Task: estimate the HSE06 with spin–orbit coupling result for La₂Ru₃Ge₅ (space group Ibam).
Answer: 300 K intrinsic carrier concentration 1.6e+20 cm^-3, 600 K intrinsic carrier concentration 2.7e+20 cm^-3 and 900 K intrinsic carrier concentration 4.5e+20 cm^-3

Task: estimate the HSE06 with spin–orbit coupling result for spinel-type HgAl₂Se₄.
Answer: 900 K intrinsic carrier concentration 1.1e+16 cm^-3